At the r2SCAN level, an O atom (bonded to 2 In and 2 Zn; 3.26 Å from the defect) at interstitial H (charge -1; as a hydroxyl; nearest metals Zn at 2.3 Å, Zn at 2.4 Å, Zn at 2.4 Å, Zn at 2.5 Å and In at 2.8 Å) in indium zinc oxide (amorphous, 1 In per 5 Zn) (remark: not checked against measurements; a learned potential made the glass; it may ionize in a larger cell; metals trap two of the electrons, and in HSE06 such forms are almost never as stable as charge +1; without the cell's charged background, about 0.2 eV higher per unit of positive charge; with the core hole its sign may differ) shows an O 1s XPS binding energy shift (initial-state approximation) referenced to the mean of all O sites in the defect-free film of 0.33 eV and an O 1s binding energy shift in the initial-state approximation, relative to the same atom without the defect of 0.02 eV.

According to HSE06 on r2SCAN geometries, an In atom (bonded to 5 O; 3.13 Å from the defect) at an O vacancy (charge +2; the missing O was bonded to 1 In, 1 Ga and 2 Zn; nearest metals Zn at 2.6 Å, Zn at 2.9 Å, Ga at 3.1 Å, In at 3.1 Å and In at 3.4 Å) in amorphous phase of In-Ga-Zn-O with 3:1:2 cation stoichiometry (remark: such values missed their lab check, which had only other elements; a learned potential made the glass; includes a lasting rearrangement of the glass) has a C_Q(¹¹⁵In) of 365 MHz.

At the ωB97M-V//ωB97X-D3(BJ) level, gaseous OsH4⁻ (anion of: osmium tetrahydride) shows a ground-state 2S + 1 value of 2.

At the HSE06 ΔSCF level, an In atom (bonded to 4 As at 2.62 Å; 8.1 Å into the In0.5Ga0.5As from the interface) in a stack of fully strained In0.5Al0.5As on (001) In0.5Ga0.5As (remark: atoms' shifts narrowly missed their lab check; one small model of the interface; the alloy is an ordered stand-in) shows an In 3d core-electron binding energy shift (ΔCEBE), with the In0.5Ga0.5As interior average set to zero of 0.00 eV.

According to HSE06, complex of Cr_W and a nearby H adatom in unsupported monolayer 2H-WS2 (remark: such sites, shapes and spins missed their lab check) has a q_Bader(Cr), charge state -1 of 1.22 e, a dNN(H–S), q = -1 of 1.36 angstrom, a height of the H atom above the outermost atomic plane (q = -1) of 1.07 angstrom and a q_Bader(H), charge state -1 of 0.00 e.

According to ωB97X-D3(BJ), gaseous acnac⁻ (singlet, anion of: the neutral radical of the 4-methylamino-3-penten-2-onato ligand) has a zero-point energy of 4.091 eV.

According to transition-state theory on HSE06-D3(BJ)//r2SCAN+rVV10, the reaction C6H6N* + H* → aniline at a full inhibitor layer of aniline (bound by aniline + OH* → C6H6N* + H2O; 4.5 per nm²) on non-crystalline Al2O3 with 7.2 surface OH groups per square nanometer (lateral cell area: 1.11 nm²) (remark: r2SCAN+rVV10 missed its lab check on layers' densities and losses; one patch of a glass that a learned potential made; the slab has a lower form) has a kB T² d ln k_fwd/dT at 250 °C of 0.15 eV, a base-10 logarithm of the forward rate constant in s⁻¹ at 250 °C of 11.3, a lg(k_rev/s⁻¹), T = 250 °C of 6.5, an Arrhenius activation energy for product desorption into the gas phase at 250 °C of 1.54 eV and a log10 of the rate coefficient for desorption of the gaseous product in s⁻¹ at 250 °C of 3.9.

At the B2GP-PLYP-D3(BJ)//ωB97X-D3(BJ) level, the gas-phase dissociative ionization e⁻ + AlCl2(StBu) → AlCl2 + StBu⁺ (rearranged) + 2 e⁻ (remark: not checked against measurements) shows a thermodynamic threshold energy at 0 K of 10.18 eV.

According to HSE06 ΔSCF on r2SCAN geometries, a Zn atom (neighbours O at 1.97, 2.05, 2.14, 2.17 and 2.17 Å; nearest metal Zn at 2.78 Å) in indium zinc oxide (amorphous, 1 In per 3 Zn) (defect-free quenched configuration #1) (remark: not checked against measurements; a learned potential made the glass) has a Zn 2p chemical shift in binding energy, referenced to the average of all Zn sites in the defect-free film of -0.15 eV.

According to rev-vdW-DF2, CH3NCH2 on the Ni/Si-terminated NiSi(010) surface (b < a < c setting) has a ΔZPE of adsorption of 0.08 eV, a net Bader charge of the adsorbate of -1.26 e, a work function shift on adsorption at 1 adsorbate per 1.16 nm² of -0.55 eV and a wavenumber of the stiffest harmonic adsorbate mode of 3003 cm-1.

According to RPBE, P_Si at the CoSi2(111)/β-Si3N4(0001) coincidence interface (Si-terminated CoSi2) (one solute per 0.49 nm² of interface, lattice-matched at 4:1 surface cells with a 0° twist, mismatch strain of -1.2% and -1.2% taken up by Si3N4) (remark: the same calculation in r2SCAN missed its lab check; an idealized interface, with no sites tried inside the Si3N4; the fracture surfaces are metastable) has a Δ(2γ_int) per solute atom in the Rice-Wang model, solute on the CoSi2 fracture surface (negative = embrittling) of -0.88 eV.

According to PBE0-D3(BJ)//ωB97X-D3(BJ), the gas-phase dissociative electron attachment e⁻ + dmae → (CH3)2NCH2CHO + H⁻ (parent molecule: 2-dimethylaminoethoxyl radical) (remark: not checked against measurements) has a thermodynamic threshold energy at 0 K of 0.36 eV.